Computed values

| Formula | Space group | Theory | Remark | Result |
|---|---|---|---|---|
| MgTaPt2 | P4/mmm | MS-PBEl | - | volume 15.7 Å³ per atom |
| Mg<sub>3</sub>ZnSe<sub>4</sub> | R-3m, #166 | r2SCAN | - | volume 20.1 Å³ per atom |
| AlGa3S6 | P1 | r2SCAN+D3(BJ)-ATM | doubtful: it includes the strain energy of another functional's geometry | energy of mixing from Ga2S3 and Al2S3 in the Cc structure 1.925 meV/atom |
| YMoB<sub>4</sub> | P6/mmm, #191 | r2SCAN | - | formation energy -0.55 eV per atom |